Calculated properties

Compound & Space group & Method & ε$_{2}$ at 3 eV excluding the intraband (Drude) term & ε$_{2}$ at 5 eV excluding the intraband (Drude) term \\
\hline
monoclinic Rh$_{5}$Ir$_{7}$ & C2/m & DFT (r2SCAN) & 20 & 5.7 \\